DFT results

Crystal; Space group; Method; Result
thorium bismuth nitride (Th3Bi2N2); No. 12; r²SCAN+rVV10; "imaginary part of the interband dielectric function at 0.5 eV 6.8; imaginary part of the interband dielectric function at 0.75 eV 10; imaginary part of the interband dielectric function at 1 eV 5.8; imaginary part of the interband dielectric function at 1.25 eV 8.3; imaginary part of the interband dielectric function at 1.5 eV 8.2; imaginary part of the interband dielectric function at 2 eV 11"
barium lanthanum telluride (BaLaTe2); No. 194; r²SCAN+rVV10; "imaginary part of the interband dielectric function at 0.5 eV 15; imaginary part of the interband dielectric function at 0.75 eV 4.2; imaginary part of the interband dielectric function at 1 eV 3.6; imaginary part of the interband dielectric function at 1.25 eV 2.8; imaginary part of the interband dielectric function at 1.5 eV 2.6; imaginary part of the interband dielectric function at 2 eV 1.6"
MgCrIr2; P4/mmm; r2SCAN; "imaginary part of the interband dielectric function at 0.5 eV 38; imaginary part of the interband dielectric function at 0.75 eV 30; imaginary part of the interband dielectric function at 1 eV 34; imaginary part of the interband dielectric function at 1.25 eV 41; imaginary part of the interband dielectric function at 1.5 eV 46; imaginary part of the interband dielectric function at 2 eV 32"
scandium platinum boride (Sc2PtB6); No. 55; r2SCAN; "imaginary part of the interband dielectric function at 0.5 eV 85; imaginary part of the interband dielectric function at 0.75 eV 52; imaginary part of the interband dielectric function at 1 eV 30; imaginary part of the interband dielectric function at 1.25 eV 18; imaginary part of the interband dielectric function at 1.5 eV 13; imaginary part of the interband dielectric function at 2 eV 13"
Hf-Au-In compound Hf2Au6In; No. 12; r2SCAN; "imaginary part of the interband dielectric function at 0.5 eV 40; imaginary part of the interband dielectric function at 0.75 eV 35; imaginary part of the interband dielectric function at 1 eV 31; imaginary part of the interband dielectric function at 1.25 eV 30; imaginary part of the interband dielectric function at 1.5 eV 28; imaginary part of the interband dielectric function at 2 eV 22"
Sc4PdIn12; Im-3m; r2SCAN; "imaginary part of the interband dielectric function at 3 eV 17; imaginary part of the interband dielectric function at 5 eV 6.0"
Zr4CP2N; No. 164; r2SCAN; "imaginary part of the interband dielectric function at 0.5 eV 26; imaginary part of the interband dielectric function at 0.75 eV 16; imaginary part of the interband dielectric function at 1 eV 23; imaginary part of the interband dielectric function at 1.25 eV 25; imaginary part of the interband dielectric function at 1.5 eV 23; imaginary part of the interband dielectric function at 2 eV 15"
Zr-Pd-Ga compound Zr2Pd3Ga4; No. 64; r2SCAN; "imaginary part of the interband dielectric function at 3 eV 12; imaginary part of the interband dielectric function at 5 eV 10"
Ag3Bi4O12; Im-3; r2SCAN; "imaginary part of the interband dielectric function at 0.5 eV 31; imaginary part of the interband dielectric function at 0.75 eV 10; imaginary part of the interband dielectric function at 1 eV 14; imaginary part of the interband dielectric function at 1.25 eV 16; imaginary part of the interband dielectric function at 1.5 eV 6.6; imaginary part of the interband dielectric function at 2 eV 5.4"
Pt-Bi compound PtBi3; No. 204; r²SCAN+rVV10; "imaginary part of the interband dielectric function at 3 eV 13; imaginary part of the interband dielectric function at 5 eV 5.9"
CaNi4Ga2; P42/mnm; r2SCAN; "imaginary part of the interband dielectric function at 3 eV 10; imaginary part of the interband dielectric function at 5 eV 4.9"
Al3PdIrNiZr3; No. 174; r2SCAN; "imaginary part of the interband dielectric function at 0.5 eV 28; imaginary part of the interband dielectric function at 0.75 eV 23; imaginary part of the interband dielectric function at 1 eV 38; imaginary part of the interband dielectric function at 1.25 eV 42; imaginary part of the interband dielectric function at 1.5 eV 31; imaginary part of the interband dielectric function at 2 eV 26"
ThCr2Si2-type Co2PuSi2; -; r2SCAN; "imaginary part of the interband dielectric function at 3 eV 10; imaginary part of the interband dielectric function at 5 eV 7.5"
SrPd3Tl2; P6/mmm; r2SCAN; "imaginary part of the interband dielectric function at 0.5 eV 34; imaginary part of the interband dielectric function at 0.75 eV 24; imaginary part of the interband dielectric function at 1 eV 23; imaginary part of the interband dielectric function at 1.25 eV 28; imaginary part of the interband dielectric function at 1.5 eV 27; imaginary part of the interband dielectric function at 2 eV 15"
chromium manganese boride (CrMnB4); No. 71; r2SCAN; "imaginary part of the interband dielectric function at 0.5 eV 57; imaginary part of the interband dielectric function at 0.75 eV 30; imaginary part of the interband dielectric function at 1 eV 24; imaginary part of the interband dielectric function at 1.25 eV 22; imaginary part of the interband dielectric function at 1.5 eV 22; imaginary part of the interband dielectric function at 2 eV 17"
Ta-Ir-Zn compound TaIrZn; No. 63; r2SCAN; "imaginary part of the interband dielectric function at 3 eV 18; imaginary part of the interband dielectric function at 5 eV 12"